| Compound | Space group | Theory | Remark | E_mix (ref. Pb2ZrSnO6 and Pb2ZrHfO6, both P4mm) [meV per atom] |
|---|---|---|---|---|
| tetragonal Pb4Zr2HfSnO12 | I4mm | RPBE | doubtful: it includes the strain energy of another functional's geometry | -4.439 |